DFT results

We ran RPBE on rescaled rev-vdW-DF2 geometries on Ir in place of one Ru atom 2.1 Å below the Ru(0001) surface (remark: the same calculation in rev-vdW-DF2 missed its lab check on pure metals) and found that its substitution energy E_sub (Ir on the Ru site, elemental solid reference states) is -0.07 eV and its solute segregation energy (zero at the corresponding site 4.2 Å deep, negative where this site is more stable) is 0.17 eV.